Computed values

Pt15Sc16SbO56 (R-3m)
functional: DFT (r2SCAN)
calculated bandgap: 0.00 eV

Ba2SrMoO6 (P21/c)
functional: DFT (r2SCAN)
atomic volume: 15.8 A^3/atom

K2MgWO2(PO4)2 (P1)
functional: hybrid DFT (HSE06)
calculated bandgap: 4.76 eV

ZnGaAlO4 (Imma)
functional: hybrid DFT (HSE06)
atomic volume: 9.9 A^3/atom

HfTa5N6 (P-62m)
functional: DFT (r2SCAN)
heat of formation: -1.41 eV per atom

SrRhSi2 (P2_1/m), (111)-oriented surface
functional: DFT (r2SCAN)
surface energy σ: 1.00 J m⁻²

Mn3SnC (Pm-3m)
functional: DFT (r2SCAN)
lowest antisite pair formation energy: 3.12 eV

RbTi2OSe2 (P4/mmm)
functional: DFT (r2SCAN)
atomic volume: 21.3 A^3/atom

Lu3Ni2Ga4 (Pnma), (102)-oriented surface, NSP calculation
functional: DFT (r2SCAN)
electron work function: 3.58 eV

orthorhombic GeS
functional: hybrid DFT (HSE06)
calculated bandgap: 1.71 eV
experimental value: band gap = 1.65 eV

NiPd4 (I4/mmm)
functional: DFT (r2SCAN)
net spin moment: 0.43 Bohr magnetons per atom

Pd4CdSi2 (P4_2/mnm), (001)-oriented surface
functional: DFT (r2SCAN)
surface energy σ: 1.33 J m⁻²

Sc5Si3 (P6_3/mcm), (0001)-oriented surface
functional: r2SCAN+rVV10
electron work function: 2.73 eV

CuIn2S3I (Cm), (10-1)-oriented surface
functional: DFT (r2SCAN)
remark: may be polar
surface energy σ: 0.34 J m⁻²

YIrO4 (P2/c), double counting: following, kelvin: 600
functional: r2SCAN+DMFT at 600 K, paramagnetic
gap in the paramagnetic DMFT spectral function: 0.0 eV

W3Mn3B4 (Amm2), (113) surface
functional: DFT (r2SCAN)
surface energy σ: 3.04 J m⁻²